Calculated properties

Crystal  Space group  System  Method  Ionization potential [eV]
CdSe2Zn  #156  (11-20) face, 8.3 Å thick  r²SCAN  6.11